formula, symmetry, system, functional, theoretical minimum vertical band gap [eV]
Ga₃PAsSb, "Imm2, no. 44", uniaxially strained by +1.2% along [001], GGA-PBEsol, 0.204